DFT results

Q: What does r2SCAN+rVV10 give for a vacuum-separated ZrO2 (100) slab containing 16 cation planes and constructed from the tetragonal structure (space group P42/nmc) (pristine surface, indexed using lattice parameters 3.6, 3.6 and 5.2 Å) (remark: not checked against measurements)?
A: The mean cation–anion bond length in cation layer 1 (numbered from the surface, average of the two faces) is 2.116 Å, the mean cation–anion bond length in cation layer 2 (numbered from the surface, average of the two faces) is 2.148 Å, the mean cation–anion bond length in cation layer 3 (numbered from the surface, average of the two faces) is 2.116 Å, the mean cation–anion bond length in cation layer 4 (numbered from the surface, average of the two faces) is 2.156 Å, the mean cation–anion bond length in cation layer 5 (numbered from the surface, average of the two faces) is 2.145 Å and the mean cation–anion bond length in cation layer 6 (numbered from the surface, average of the two faces) is 2.158 Å.

Q: What does r2SCAN+rVV10 give for a vacuum-separated Hf0.5Zr0.5O2 (100) slab containing 8 cation planes and constructed from the tetragonal structure (space group P42/nmc) (indices for lattice parameters 3.6, 3.6 and 5.2 Å, cation planes alternately Hf and Zr, ε_biaxial = +1.5%, pristine surfaces) (remark: not checked against measurements; the film left that phase as it relaxed, and what it became depends on the search)?
A: The mean cation–anion bond length in cation layer 1 (numbered from the surface, average of the two faces) is 2.112 Å, the mean cation–anion bond length in cation layer 2 (numbered from the surface, average of the two faces) is 2.136 Å, the mean cation–anion bond length in cation layer 3 (numbered from the surface, average of the two faces) is 2.114 Å and the mean cation–anion bond length in cation layer 4 (numbered from the surface, average of the two faces) is 2.123 Å.